With HSEsol, we obtain for CdMnGe (cadmium manganese germanide) (space group P4/nmm, No. 129) (at the lattice parameters of CdMnSi) a calculated bandgap of 0.0 eV.